First-principles data

With DFT-PBEsol, we obtain for orthorhombic Zn3Au2(100) [Fdd2] (6.9 Å thick film) an electronic density of states near the Fermi level (within about 0.2 eV) of 0.248 states/eV per atom. With DFT (LDA), we obtain for β-U2N3 an electronic density of states near the Fermi level (within about 0.2 eV) of 1.323 states/eV per atom, a spin polarization around the Fermi energy of 46.38 % and a largest atomic spin magnetic moment of 1.349 μB.